Y₂MnSe₄ [I4₁/amd], S(Se), substitution level 1/16 | r2SCAN+rVV10 | total magnetization of the cell: 20 μ_B | maximum local spin moment: 4.473 μ_B
Cu₂CdGeSe₂S₂ [Fmm2] | DFT (r2SCAN) | theoretical density: 5.183 g/cm³ | average distance from each atom to its closest neighbor: 2.342 Å | unit cell dimension a: 7.951 Å | b-axis lattice constant: 7.979 Å | cell length c: 10.79 Å | average distance d_avg from Se to the 4 nearest atoms: 2.469 Å
BaLa₂Co [P3̄m1], (112̄0)-oriented surface, film thickness 10.1 Å | DFT (PBEsol) | electronic DOS in a window of about ±0.2 eV centered on the Fermi energy: 1.327 states/eV per atom
Mn₃Ga₂Al [Cmmm] | PET-OMat-S (machine-learned potential) | B0: 115 GPa
Pt₂NiCuAl₆ [P3m1] | MACE-MPA-0 (machine-learned potential) | B0: 138 GPa
NbVI₆ [P3̄1m], neutral Liᵢ, 24-atom supercell, referenced to the pure elements | MACE-MPA-0+D3(BJ) (machine-learned potential) | ΔEf: -1.4 eV
Hg₂ZnTe₃ [P3m1], (112̄0)-oriented surface, film thickness 9.0 Å | hybrid DFT (HSE06) | calculated Eg (direct): 1.607 eV
Sr₂Cu₄AlGe₃ [P4̄m2], neutral V(Ge) (4-fold site), 30-atom supercell, referenced to the pure elements | DFT (PBEsol) | ΔEf: 2.3 eV
NaLiRa2Ag2As4 [C222] | DFT (r2SCAN) | average distance d_avg from Na to the 4 nearest atoms: 2.865 Å
Mg₂Zn₃S₂Te₃ [R3m], (112̄0)-oriented surface, film thickness 6.3 Å | hybrid DFT (HSE06) | surface energy γ: 0.3 J/m²
Ba₂Ni₂Si₃Ge [Pm] | DFT (PBEsol) | electronic DOS in a window of about ±0.4 eV centered on the Fermi energy: 0.601 states/eV per atom | ΔE_mix vs. Cmcm BaNiGe₂ and Cmcm BaNiSi₂: -11.05 meV/atom
Sc₂Zr₃Zn₂ [R3m] | r2SCAN+D3(BJ)-ATM (remark: doubtful: the average over energy may be far from the value at the Fermi level itself, and can even change the other way) | electronic DOS in a window of about ±0.4 eV centered on the Fermi energy: 0.648 states/eV per atom
Ag₅Cu₃ [R3m], (112̄0)-oriented surface, film thickness 5.6 Å | DFT (r2SCAN) | electronic DOS in a window of about ±0.2 eV centered on the Fermi energy: 0.339 states/eV per atom
WRh₃ [P6₃/mmc], Re(W), 25% Re doping | r2SCAN+SOC | electronic DOS in a window of about ±0.4 eV centered on the Fermi energy: 0.759 states/eV per atom
Mg₂In₂La₂PtLi [P1] | r2SCAN+rVV10 | electronic DOS in a window of about ±0.4 eV centered on the Fermi energy: 0.558 states/eV per atom
Al₂O₃ [P6₃/mmc], (101̄0)-oriented surface, film thickness 7.8 Å | DFT (LDA) | ionisation energy: 6.6 eV
In2Ga2S3Se3 [C2], (100) surface, 4.8 Å film | DFT (PBEsol) | surface energy γ: 0.3 J/m²
BaSr2Zn [P4mm] | DFT (PBEsol) | calculated band gap: 0.0 eV
CoAg2Cu3 [P-3m1], (11-20) surface, 8.0 Å film | DFT (r2SCAN) | average distance from each atom to its closest neighbor: 2.495 Å | film thickness (nucleus to nucleus): 7.178 Å | closest atom–atom distance: 2.251 Å
Ti₃Ge [I4/mmm], Sn(Ge), substitution level 1/9 | DFT (r2SCAN) | energy of substitution: 0.6 eV
Sr2ZrAlO6 [I4/mmm], S substituting for O, 1 in 18 | HSEsol (remark: doubtful: the cell isn't fully relaxed) | electronic DOS in a window of about ±0.4 eV centered on the Fermi energy: 0.332 states/eV per atom
SrCa₂Pd₂ [P4/mbm], neutral V(Pd), 30-atom host supercell | DFT (r2SCAN) | electronic DOS in a window of about ±0.4 eV centered on the Fermi energy: 0.460 states/eV per atom
L12 Pt₃Sn, In(Pt), substitution level 1/24 | HSE03 | electronic DOS in a window of about ±0.4 eV centered on the Fermi energy: 0.273 states/eV per atom
Mg₄GaSn₃ [P4/mmm], neutral Ga(Mg) (13-fold site), 32-atom host supercell | DFT (r2SCAN) | average outward breathing displacement of the defect's nearest neighbours: -0.024 Å | displacement d_max of the most displaced host atom: 0.126 Å